Simulation summary

According to r²SCAN+rVV10, the ruthenium (10-11)/aluminum nitride (11-20) interface has a shortest distance across of 2.08 Å and an interface dipole of 0.874 eV.